First-principles data

Calculations on CH3CH adsorbed on Co(0001) with rev-vdW-DF2 yield a shortest adsorbate-to-substrate C–Co bond distance of 1.95 Å, a shortest adsorbate-to-substrate H–Co bond distance of 1.65 Å, a r_max(C–H), adsorbate-internal bonds of 1.21 Å and a d_C–C of the adsorbed species of 1.52 Å.